Simulation summary

formula; system; method; remark; log10(k_∞/cm³ molecule⁻¹ s⁻¹) at 100 °C; log10(k_∞/cm³ molecule⁻¹ s⁻¹) at 200 °C; log10(k_∞/cm³ molecule⁻¹ s⁻¹) at 300 °C; log10(k_∞/cm³ molecule⁻¹ s⁻¹) at 400 °C
bimolecular gas-phase abstraction step Cl + Ga(C2H5)3 → Ga(CH3CH)(C2H5)2 + HCl; -; transition-state theory with Eckart tunneling on PBE0-D3(BJ)//ωB97X-D3(BJ); "in ωB97M-V at 300 °C it's limited by collisions, so only an upper bound; overstated, as the saddle lies below the reactants; the pair may be trapped as a complex"; -9.4; -9.3; -9.3; -9.3
TiF4 + SnCl4 → TiClF3 + SnCl3F (gas-phase ligand exchange); -; transition-state theory with Eckart tunneling on PW6B95-D3(BJ)//ωB97X-D3(BJ); not checked against measurements; -18.5; -17.5; -16.9; -16.5
gas-phase protolysis Mo(N(CH3)2)4 + (CH3)3CNH2 → Mo((CH3)3CNH)(N(CH3)2)3 + HN(CH3)2; -; transition-state theory with Eckart tunneling on PBE0-D3(BJ)//ωB97X-D3(BJ); "the same calculation in ωB97M-V missed its lab check on rates; part of the path wasn't followed, so the barrier may be higher"; -26.8; -24.5; -22.9; -21.8
gas-phase silylation Cu(P(CH3)3)(acac) + Si2H6 → Cu(P(CH3)3)(SiH3) + SiH3OC(CH3)(CHC(CH3)(O)); acac: acetylacetonate; transition-state theory with Eckart tunneling on ωB97M-V//ωB97X-D3(BJ); not checked against measurements; -24.8; -22.9; -21.6; -20.7
oxidative addition reaction Pt(CH3)2(CO)2 + GeH4 → PtH(GeH3)(CH3)2(CO)2 in the gas phase; -; transition-state theory with Eckart tunneling on PW6B95-D3(BJ)//ωB97X-D3(BJ); "the same calculation in ωB97M-V missed its lab check on rates; may be far slower at low pressure"; -26.8; -24.0; -22.2; -20.9
gas-phase abstraction Si(CH3)3(N(CH3)2) + NH2 → Si(CH3)3(N(CH2)(CH3)) + NH3; -; transition-state theory with Eckart tunneling on PW6B95-D3(BJ)//ωB97X-D3(BJ); -; -13.4; -13.4; -13.3; -13.3
abstraction reaction IrCl(CO)3 + CH3 → Ir(CO)3 + CH3Cl in the gas phase; -; transition-state theory with Eckart tunneling on r2SCAN-D4//ωB97X-D3(BJ); "not checked against measurements; strong spin-orbit coupling is left out"; -20.0; -18.4; -17.3; -16.5
gas-phase ligand exchange Ti(N(CH3)2)4 + Al(CH3)2Cl → Ti(N(CH3)2)3Cl + Al(N(CH3)2)(CH3)2; -; transition-state theory with Eckart tunneling on PBE0-D3(BJ)//ωB97X-D3(BJ); "not checked against measurements; a lower saddle may exist; overstated, as the saddle lies below the reactants"; -9.6; -9.7; -10.5; -11.3
the gas-phase protolysis Sn(CH3)4 + HCOOH → Sn(HCOO)(CH3)3 + CH4; -; transition-state theory with Eckart tunneling on r2SCAN-D4//ωB97X-D3(BJ); the same calculation in ωB97M-V missed its lab check on rates; -25.2; -22.9; -21.3; -20.2
the gas-phase ligand exchange Rh(CH2CHCH2)(CO)2 + In(CH3)3 → Rh(CH3)(CO)2 + In(CH2CHCH2)(CH3)2; -; transition-state theory with Eckart tunneling on PBE0-D3(BJ)//ωB97X-D3(BJ); "not checked against measurements; in ωB97M-V at 300 °C it's limited by the products' separation, so only an upper bound"; -30.2; -25.6; -22.5; -20.5
gas-phase conversion of RuF5 to Ru(HCOO)F4 via protonolysis by HCOOH with release of HF; -; transition-state theory with Eckart tunneling on PBE0-D3(BJ)//ωB97X-D3(BJ); "the same calculation in ωB97M-V missed its lab check on rates; overstated, as the saddle lies below the reactants"; -9.5; -9.8; -10.5; -11.0
gas-phase conversion of Ta(OH)Cl4 to Ta(OH)2Cl3 via protonolysis by H2O with release of HCl; -; transition-state theory with Eckart tunneling on PW6B95-D3(BJ)//ωB97X-D3(BJ); the same calculation in ωB97M-V missed its lab check on rates; -14.9; -14.6; -14.3; -14.1
gas-phase reaction HfCpCl3 + B(OH)(OSiH3)2 → Hf(OB(OSiH3)2)Cl3 + CpH; "second reactant: a molecular model of boron's hydroxyl; surface modeled: silica"; transition-state theory with Eckart tunneling on r2SCAN-D4//ωB97X-D3(BJ); "not checked against measurements; another of the model's groups binds in the highest saddle, which may lie too low; part of the path wasn't followed, so the barrier may be higher"; -23.6; -22.3; -21.4; -20.7
gas-phase conversion of RuO(OH)2F2 to RuO(OH)3F via protonolysis by H2O with release of HF; -; transition-state theory with Eckart tunneling on r2SCAN-D4//ωB97X-D3(BJ); the same calculation in ωB97M-V missed its lab check on rates; -14.8; -14.6; -14.5; -14.3
gas-phase conversion of SiHClF2 to SiHF3 via protonolysis by HF with release of HCl; -; transition-state theory with Eckart tunneling on r2SCAN-D4//ωB97X-D3(BJ); the same calculation in ωB97M-V missed its lab check on rates; -25.3; -22.7; -21.0; -19.8
gas-phase reaction Hf(MeCp)2(CH3)2 + cyclo[OSiH2OSiH2OSiH2] → Hf(OSiH2OSiH2OSiH2(cyclo[C(CH3)CHCHCHCH]))(MeCp)(CH3)2; "second reactant: a molecular model of a siloxane ring of three Si; surface modeled: silica"; transition-state theory with Eckart tunneling on r2SCAN-D4//ωB97X-D3(BJ); "not checked against measurements; another of the model's groups binds in the highest saddle, which may lie too low"; -42.1; -36.6; -32.9; -30.4
HfHI3 + SiH4 → HfH2I2 + SiH3I (gas-phase ligand exchange); -; transition-state theory with Eckart tunneling on CCSD(T)//ωB97X-D3(BJ); "not checked against measurements; its basis overbinds saddles with such heavy atoms, so the barrier is probably too low"; -26.9; -23.9; -22.1; -20.8
gas-phase conversion of Ru(OH)Cl3 to Ru(OH)2Cl2 via protonolysis by H2O with release of HCl; -; transition-state theory with Eckart tunneling on CCSD(T)//ωB97X-D3(BJ); "the same calculation in ωB97M-V missed its lab check on rates; its basis overbinds saddles with such heavy atoms, so the barrier is probably too low"; -14.6; -14.4; -14.3; -14.1
gas-phase abstraction Sc(MeCp)3 + OH → Sc(cyclo[C(CH2)CHCHCHCH])(MeCp)2 + H2O; -; transition-state theory with Eckart tunneling on ωB97M-V//ωB97X-D3(BJ); "not checked against measurements; in ωB97M-V at 300 °C it's limited by collisions, so only an upper bound; overstated, as the saddle lies below the reactants"; -9.3; -9.2; -9.2; -9.1
the gas-phase abstraction Ga(C2H5)3 + F → Ga(CH3CH)(C2H5)2 + HF; -; transition-state theory with Eckart tunneling on PBE0-D3(BJ)//ωB97X-D3(BJ); "in ωB97M-V at 300 °C it's limited by collisions, so only an upper bound; overstated, as the saddle lies below the reactants; the pair may be trapped as a complex"; -9.3; -9.2; -9.2; -9.1
gas-phase abstraction Ni(dmap)2 + CH3 → Ni(CH3N(CH2)CH2CH(CH3)O)(dmap) + CH4; dmap: 1-dimethylamino-2-propoxide; transition-state theory with Eckart tunneling on PBE0-D3(BJ)//ωB97X-D3(BJ); "not checked against measurements; spin-contaminated"; -16.8; -16.1; -15.6; -15.2
Ni(tmeda)Cl2 + SiH(CH3)3 → NiH(tmeda)Cl + SiCl(CH3)3 ligand-transfer reaction in the gas phase; tmeda: tetramethylethylenediamine; transition-state theory with Eckart tunneling on r2SCAN-D4//ωB97X-D3(BJ); not checked against measurements; -26.6; -24.4; -22.9; -21.9
the gas-phase ligand exchange GeH4 + BCl3 → GeH3Cl + BHCl2; -; transition-state theory with Eckart tunneling on ωB97M-V//ωB97X-D3(BJ); not checked against measurements; -28.1; -24.8; -22.7; -21.1
gas-phase protolysis TaHCp2Cl2 + HCl → TaCp2Cl3 + H2; -; transition-state theory with Eckart tunneling on PW6B95-D3(BJ)//ωB97X-D3(BJ); the same calculation in ωB97M-V missed its lab check on rates; -25.2; -22.8; -21.2; -20.0